Calculated properties

## Cu2MoSe4 (space group I-42m), V substituting for Mo, 1 in 5
rVV10 results
substitution energy E_sub: -0.44 eV

## Ir3NiSc4 (space group I4/mmm, #139), Fe incorporated on the Ir sublattice (FeIr) (site 1 of 2), 1 in every 12 substituted
PET-OMat-S (machine-learned potential) results
substitution energy E_sub: 1.90 eV

## Se4Sn3, Ga incorporated on the Sn sublattice (GaSn) (site 1 of 2) in a sheet, 1 in every 12 substituted
PET-MAD-S 1.6 (machine-learned potential) results
remark: doubtful: the cells may differ in a second way, such as a distortion that only some of them made, so their differences needn't come from the stated change
substitution energy E_sub: -0.35 eV

## CdZn3S4 (space group P-4m2), In substituting for Zn (site 1 of 2), 1 in 12
PET-OMat-S (machine-learned potential) results
substitution energy E_sub: 1.11 eV

## AuIr2Zn3 (space group P4/mmm, #123), In incorporated on the Zn sublattice (InZn) (next to 4 Au, 4 Ir and 6 Zn), 1 in every 12 substituted
hybrid DFT (HSE06) results
substitution energy E_sub: 0.29 eV

## As2La4SbTe (space group P2/m, #10), Br incorporated on the Te sublattice (BrTe), 1 in every 4 substituted
r²SCAN+D4+SOC results
remark: doubtful: it includes the strain energy of another functional's geometry
substitution energy E_sub: -0.05 eV

## Ba2ZrFeO6 (space group Fm-3m), La substituting for Ba, 1 in 6
DFT (PBEsol) results
substitution energy E_sub: -1.78 eV

## S2Te4Zr3 (space group P3m1, #156), Nb incorporated on the Zr sublattice (NbZr) (site 2 of 3), 1 in every 12 substituted
r²SCAN+D3(BJ) results
remark: doubtful
substitution energy E_sub: 1.71 eV